crystal  system  method  avg. NN distance r_NN [angstrom]  vertical height h between the lowest and highest atoms [angstrom]  a-axis length [angstrom]  average distance between S and its 3 nearest neighbours [angstrom]  average distance between Te and its 3 nearest neighbours [angstrom]
Ti3TeS2Se3  sheet  LDA  2.456  3.367  5.927  2.378  2.722